When the reaction O-H* + Hf(MeCp)2Me(OMe) → O-Hf(MeCp)2(OMe)* + CH4 (Hf(MeCp)2Me(OMe) = methoxo(methyl)bis(methylcyclopentadienyl)hafnium) at a full inhibitor layer of butylphosphonic acid (bound by BuPO3H2 + OH* → PC4H10O3* + H2O; 3.3 per nm²), less one molecule per cell, on a-HfO2 (6.7 OH/nm²) (A = 1.19 nm² per cell) is calculated with r2SCAN+rVV10 (remark: an unconfirmed saddle; one patch of a glass that a learned potential made), the Bader charge of the reacting O atom at the transition state is -1.25 e, the Bader charge of the reacting H atom at the transition state is 0.42 e, the Bader charge of the reacting Hf atom at the transition state is 2.29 e and the Bader charge of the reacting C atom at the transition state is -0.49 e.